2H-MoS2 (P63/mmc) with O on 2.08% of the S sites (7.7×10²⁰ cm⁻³), bulk layered crystal, periodic array of neutral dopants, at the undoped r2SCAN+rVV10 lattice, no spin-orbit coupling
functional: r²SCAN on r²SCAN+rVV10 geometries
remark: not checked against measurements
energy of the K conduction-band valley above the conduction-band minimum (undoped host): 0.065 eV
variation with doping of Ec,K − E_CBM: -0.076 eV